DFT results

Task: estimate the a study of an altermagnet's splitting in HSE06 (with r2SCAN's k-mesh correction) result for FeMnF6 (C2/c) (remark: from a coarse k-mesh).
Answer: average altermagnetic splitting ⟨ΔE⟩ from HSE06 0.125 eV

Task: estimate the a study of an altermagnet's splitting in HSE06 (with r2SCAN's k-mesh correction) result for NaFeO2 (P41212).
Answer: average altermagnetic splitting ⟨ΔE⟩ from HSE06 0.027 eV

Task: estimate the a test of r2SCAN's magnetic order (no splitting calculated) result for CuRbCl2F (C2/c).
Answer: average altermagnetic splitting ⟨ΔE⟩ from HSE06 0.000 eV

Q: What does a test of r2SCAN+rVV10's magnetic order (no splitting calculated) give for VFe2CuS4 (Fmm2)?
A: The average altermagnetic splitting ⟨ΔE⟩ from HSE06 is 0.000 eV.

Q: What does a study of an altermagnet's splitting in HSE06 (with r2SCAN's k-mesh correction) give for MoKF4 (P21)?
A: The average altermagnetic splitting ⟨ΔE⟩ from HSE06 is 0.010 eV.

Task: estimate the a study of an altermagnet's splitting in HSE06 (with r2SCAN+U's k-mesh correction) result for MnSr2TlO5 (Ima2).
Answer: average altermagnetic splitting ⟨ΔE⟩ from HSE06 0.027 eV

Q: What does a test of r2SCAN's magnetic order (no splitting calculated) give for V2SrH6 (Fd-3m)?
A: The average altermagnetic splitting ⟨ΔE⟩ from HSE06 is 0.000 eV.

Task: estimate the a test of r2SCAN's magnetic order (no splitting calculated) result for TcNaF5 (C2/c).
Answer: average altermagnetic splitting ⟨ΔE⟩ from HSE06 0.000 eV

Task: estimate the a study of an altermagnet's splitting in HSE06 (with r2SCAN's k-mesh correction) result for chalcopyrite SnMnAs2.
Answer: average altermagnetic splitting ⟨ΔE⟩ from HSE06 0.029 eV

Q: What does a test of r2SCAN+rVV10's magnetic order (no splitting calculated) give for VTa2S6 (Cm)?
A: The average altermagnetic splitting ⟨ΔE⟩ from HSE06 is 0.000 eV.

Q: What does a study of an altermagnet's splitting in HSE06 (with r2SCAN's k-mesh correction) give for Y2NiFeO6 (P21/c) (remark: from a coarse k-mesh)?
A: The average altermagnetic splitting ⟨ΔE⟩ from HSE06 is 0.069 eV.

Q: What does a study of an altermagnet's splitting in HSE06 (with r2SCAN's k-mesh correction) give for double perovskite RuGdSr2O6?
A: The average altermagnetic splitting ⟨ΔE⟩ from HSE06 is 0.018 eV.

Q: What does a test of r2SCAN's magnetic order (no splitting calculated) give for MnNaSi2O6 (C2/c)?
A: The average altermagnetic splitting ⟨ΔE⟩ from HSE06 is 0.000 eV.

Task: estimate the a test of r2SCAN+U's magnetic order (no splitting calculated) result for MnF3 (C2/c).
Answer: average altermagnetic splitting ⟨ΔE⟩ from HSE06 0.000 eV

Q: What does a test of r2SCAN+U's magnetic order (no splitting calculated) give for Ta2FeBa3O9 (P-3m1)?
A: The average altermagnetic splitting ⟨ΔE⟩ from HSE06 is 0.000 eV.

Q: What does a study of an altermagnet's splitting in HSE06 (with r2SCAN's k-mesh correction) give for RuSbO4 (I41md) (remark: from a coarse k-mesh)?
A: The average altermagnetic splitting ⟨ΔE⟩ from HSE06 is 0.095 eV.